| Crystal | Symmetry | System | Theory | Remark | Isotropic component of the aluminum-27 hyperfine interaction [MHz] | ²⁷Al anisotropic hyperfine constant b (A∥ = a + 2b) [MHz] |
|---|---|---|---|---|---|---|
| wurtzite aluminium nitride | P63mc | magnesium replacing aluminum complexed with magnesium replacing aluminum (Mg_Al–Mg_Al), charge -1, spin 1/2, about Cs symmetry, nucleus: Al with 4 N at 1.86 to 1.89 Å, 1.86 Å from the atom with the most spin, mean of 2 alike | HSE | the isotropic part lacks core polarization | -26.2 | 0.72 |
| α-Al2O3 | R-3c | interstitial Ag, charge 0, spin 1/2, about C3 symmetry, nucleus: Al with 3 O at 1.78 Å and 1 Ag at 2.17 Å, with the most spin | DD-PBE0 on HSE06 geometries | this charge is never the stable one; the isotropic part lacks core polarization | 1340 | 37.5 |
| alpha-quartz germanium oxide | P3121 | aluminum replacing germanium (Al_Ge), charge +1, spin 1, about C2 symmetry, nucleus: Al with 4 O at 1.68 to 1.84 Å, part of the defect, 1.84 Å from the atom with the most spin | PBEsol on HSE06 geometries | the isotropic part lacks core polarization | -19.9 | -0.28 |
| periclase (magnesium monoxide) | - | aluminum replacing magnesium complexed with boron replacing magnesium (Al_Mg–B_Mg), charge +1, spin 1/2, about Cs symmetry, nucleus: Al with 6 O at 1.91 to 2.07 Å, part of the defect, 3.5 Å from the atom with the most spin | r2SCAN on HSE06 geometries | the isotropic part lacks core polarization | -0.38 | 0.52 |
| m-zirconium oxide | - | aluminum replacing zirconium complexed with a vacant oxygen site (Al_Zr–Va_O), charge 0, spin 1/2, on the O site with 3 Zr at a mean 2.09 Å, about C1 symmetry, nucleus: Al with 5 O at 1.84 to 2.02 Å, part of the defect, 4.39 Å from the atom with the most spin | HSE | the isotropic part lacks core polarization | 21.8 | 1.77 |
| ordered Hf0.5Zr0.5O2 | Pc | aluminum replacing zirconium complexed with aluminum replacing zirconium (Al_Zr–Al_Zr), polar orthorhombic phase, Hf and Zr in alternate (001) planes, charge -1, spin 1/2, about C1 symmetry, nucleus: Al with 5 O at 1.86 to 2.20 Å, part of the defect, 2.74 Å from the atom with the most spin | DD-PBE0 on HSE06 geometries | this charge is never the stable one; the isotropic part lacks core polarization | -4.54 | 0.58 |
| 3C-carborundum | - | aluminum replacing silicon complexed with boron replacing carbon (Al_Si–B_C), 3C polytype, charge -1, spin 1/2, about C3v symmetry, nucleus: Al with 3 C at 1.96 Å and 1 B at 2.13 Å, part of the defect, 2.13 Å from the atom with the most spin | HSE | the isotropic part lacks core polarization | 76.3 | 29.0 |
| hexagonal lanthanum(III) oxide | P-3m1 | aluminum replacing lanthanum complexed with zirconium replacing lanthanum (Al_La–Zr_La), charge 0, spin 1/2, about Cs symmetry, nucleus: Al with 4 O at 1.78 to 1.84 Å, 1 Zr at 3.12 Å and 2 La at 3.23 Å, part of the defect, 3.12 Å from the atom with the most spin | DD-PBE0 on HSE06 geometries | this charge is never the stable one; the isotropic part lacks core polarization | 44.3 | 0.62 |